Simulation summary

Crystal & Symmetry & Theory & Result \\
\hline
CuBe2GaTe4 & No. 82 & r2SCAN+rVV10 & crystallographic density D_x 5.60 g/cm³; decomposition energy ΔE_d (compound minus competing phases) 13 meV/atom; atomization energy per atom 3.50 eV atom⁻¹ \\
ScIrMo4O12 & Cmm2 & r2SCAN+U & cell volume per atom 11 Å3/atom \\
KBa4AuS4 & No. 139 & r2SCAN meta-GGA & cell volume per atom 34 Å3/atom \\
InBi (indium monobismuthide) & No. 129 & DFT-LDA & ΔH_f 0.0 eV atom⁻¹ \\